Calculated properties

r2SCAN predicts that the InZr3N2 (10-10) surface in P63/mmc (top layer 0.5 In (out of InZr), then Zr (out of ZrN), N (out of ZrN), In0.5Zr (out of InZr) and ZrN) has a surface energy per unit area of 1.57 J m-2.

r2SCAN+rVV10 predicts that the (10-1) facet of baylissite (K2Mg(CO3)2·4H2O) (top layer H, then H, O2H2, O and KC) has an occupied surface-state energy relative to the VBM of 0.38 eV and an isotropic part of the surface stress tensor (positive for tension) of 0.0 N/m.

r2SCAN+U gives the MnVO4 (112) surface in Imma (top layer half a plane of O, then half a plane of Mn, half a plane of O and O, from the bulk band edges) an IP of 6.99 eV.

r2SCAN+U on a learned potential's paths predicts that oxygen vacancy migration in LaMoO4 in C2/c (ion charge: -2, path: the easiest) has a migration energy of 0.50 eV.

r2SCAN+rVV10 gives the Ca2SbF (110) surface in Cmce (top layer F, then Ca) a surface energy per unit area of 0.88 J m-2.

r2SCAN with HSE06 band edges gives the thulium vacancy in RbTmO2 in R-3m (in the growth that favours it most) a formation energy for E_F in the middle of the band gap of 1.53 eV.

r2SCAN gives the skutterudite rhodium triarsenide (100) surface (top layer half a plane of As, then As and Rh) a surface relaxation Δz of the outer As atoms (relative to the slab center, outward positive) of -0.62 angstrom.

r2SCAN with HSE06 band edges gives the bismuth vacancy in Ba10Bi7Sb3O30 in P-1 (site 2i at 0.4 0.8 0.4, in the growth that favours it most) (remark: further charges may be stable) a formation energy in the -3 charge state with the Fermi level at the valence band maximum of 3.23 eV.

r2SCAN with HSE06 band edges predicts that a gallium-on-aluminum antisite in SrGaAlS4 in P4/nbm has an unpaired-spin count for q = +1 of 1 and an unpaired-spin count for q = 0 of 0.00.

r2SCAN with HSE06 band edges gives a gallium-on-indium antisite in In3GaP4 in P-43m (in the growth that favours it most) a formation energy for E_F in the middle of the band gap of 0.10 eV.

r2SCAN with HSE06 band edges predicts that a nitrogen-for-oxygen substitution in wolframite-type gallium orthotantalate in P2/c (site 4g at 0.27 0.39 0.42) has a (3+/2+) charge transition level above the VBM of 1.19 eV, a (3+/2+) charge transition level below the CBM of 3.95 eV, a (0/1−) charge transition level above the VBM of 2.30 eV and a (0/1−) charge transition level below the CBM of 2.84 eV.

r2SCAN+rVV10 predicts that the (101) surface of InAlSb2 in I-42d (ending in half a plane of Sb over In) has an offset of the empty surface band minimum below the bulk CBM of 0.22 eV and an isotropic part of the surface stress tensor (positive for tension) of 1.4 N/m.